[r2SCAN+rVV10] Cu (111), bare, tetrakis(dimethylamido)hafnium adsorbed on a full inhibitor layer of hexafluoroacetylacetone (enol) (bound by Hhfac → C5HO2F6* + ½ H2; 2.7 per nm²), less one molecule per cell,, in-plane cell area 1.48 nm² (remark: the inhibitors move aside, over an unknown barrier): d_min(H_molecule–Cu_surface) = 2.16 Å, precursor Hf height above the top non-hydrogen atom of the undisturbed layer = 0.7 Å, Bader net charge of the adsorbate = 0.19 e
[r2SCAN+rVV10] Cu2O(100) slab with 5.6 bridge-bonded OH per nm² (native Cu oxide model), bis(cyclopentadienyl)ruthenium adsorbed, in-plane cell area 1.43 nm²: d_min(H_molecule–Cu_surface) = 2.48 Å, Bader net charge of the adsorbate = 0.00 e